Q: What does r2SCAN give for Sc2ZnGa2 (C2/m)?
A: The shortest Zn–Ga distance is 2.44 Å and the shortest Sc–Ga distance is 2.84 Å.

Task: estimate the r2SCAN+U result for CaVAs2O7 (P2_1/c).
Answer: magnitude of CQ(V) 4.51 MHz and maximum vanadium nuclear quadrupole resonance (NQR) frequency 0.908 MHz